* the reaction NiCp(NO)* → Ni(Cp)* + NO* on Si-terminated NiSi2(111) precovered with 15.6 Ni per nm², 1.15 nm² cell: rev-vdW-DF2 d(Ni–N) at the transition state for the bond being cleaved 2.57 Å, imaginary frequency of the transition state (magnitude, rigid slab) 54 cm⁻¹, net atomic Bader charges summed over the adsorbate in the transition state -0.47 e, zero-point vibrational energy correction to the forward reaction barrier 0.04 eV
* the reaction Ni(iPr-dad)2* → Ni(iPr-dad)* + iPr-dad* on Ni/Si-terminated NiSi(111) precovered with 1.3 N(CH3)2 per nm², 1.54 nm² cell, iPr-dad: 1,4-diisopropyl-1,4-diazabutadiene: rev-vdW-DF2 (remark: the barrier may be too high, as the path starts above the reactants' lowest state; DFT didn't follow the whole path) d(Ni–N) at the transition state for the bond being cleaved 1.99 Å, imaginary frequency of the transition state (magnitude, rigid slab) 33 cm⁻¹, net atomic Bader charges summed over the adsorbate in the transition state -0.58 e, zero-point vibrational energy correction to the forward reaction barrier -0.03 eV